According to r2SCAN+U, CrF6Ti (No. 12) has a mean net atomic charge of Cr from Bader analysis of 2.10 e, a mean net atomic charge of Ti from Bader analysis of 2.26 e and a mean net atomic charge of F from Bader analysis of -0.73 e.